Calculated properties

Compound  Symmetry  System  Theory  Remark  Highest power factor over relaxation time (300 K) [×10¹⁰ W/(m K² s)]  Highest power factor over relaxation time (600 K) [×10¹⁰ W/(m K² s)]  Highest power factor over relaxation time (900 K) [×10¹⁰ W/(m K² s)]
AlSiTe  #166  electron carriers  r²SCAN with spin–orbit coupling  The undoped crystal's own electrons and holes change the coefficient by 10 μV/K or more up to 10¹⁸ per cm³ at 900 K, and the second set's often at heavier doping and lower temperature too. Those values hang on the gap, and on giving electrons and holes the same relaxation time. r2SCAN usually makes a gap too narrow. HSE06 gives these bands a gap of 1.44 eV  25  64  110